crystal  case  method  remark  result
vacuum-separated Hf₀.₅Zr₀.₅O₂ (110) slab containing 6 cation planes and constructed from the tetragonal structure (space group P42/nmc)  1 NH₃ adsorbed on each side of the slab per 26 Å² cell, Hf and Zr on alternating planes, indexed to a 3.6 × 3.6 × 5.2 Å bulk cell  r2SCAN+rVV10  not checked against measurements; it may have no barrier to the lower form; only metastable  magnitude of the in-plane cation–anion polar displacement at the film center 0.036 Å; magnitude of the out-of-plane cation–anion polar displacement at the film center 0.000 Å
C₂H₅(a) → C₂H₄(a) + H(a) on the W(110) facet  -  rev-vdW-DF2  not checked against measurements  surface reaction energy ΔE, each adsorbate in its own cell -0.65 eV